According to WC, AlBiSe in Pnma has a hole mass (harmonic mean over directions) of 0.220 m_e.